trigonal ditantalum nitride (P-31m), biaxial ε∥ = +1.5%, (0001) plane / hybrid DFT (HSE06) / density of states within about 0.2 eV of the Fermi level 0.261 states/eV per atom / energy relative to the unstrained cell 10.03 meV/atom / mean in-plane stress, positive in tension 8.071 GPa